With r2SCAN+rVV10, we obtain for a 4-layer-thick WS2 film with an AbA/CaC/AbA/BaB layer sequence (stacking written from the bottom layer up, anion sites capitalized) (remark: not checked against measurements) a valence band maximum relative to the vacuum above (at Γ) of -5.370 eV, a share of the valence band maximum on layer 1 from the bottom of 10 %, a share of the valence band maximum on layer 2 from the bottom of 36 %, a share of the valence band maximum on layer 3 from the bottom of 43 %, a share of the valence band maximum on layer 4 from the bottom of 12 % and a conduction band minimum relative to the vacuum above (at 0.53 of the way from Γ to K) of -4.070 eV.
Calculations on the reaction Ga(CH3)3(g) + H* → Ga(CH3)2* + CH4(g) (exchange with a surface group; the molecule's C atom bonds to the surface group's H atom, and the rest of the molecule stays on the surface) at a surface P atom on In0.5Ga0.5P(001)-(2×2), H-covered (1 H/dimer, cell area 1.28 nm²) with r2SCAN+rVV10 (remark: one random arrangement of the alloy) yield a C-H distance at the transition state (a bond that the reaction forms) of 1.49 Å, a Ga-C distance at the transition state (a bond that the reaction breaks) of 2.16 Å, a P-H distance at the transition state (a bond that the reaction breaks) of 1.66 Å and a lower bound on the transition state's imaginary frequency of 986 cm-1.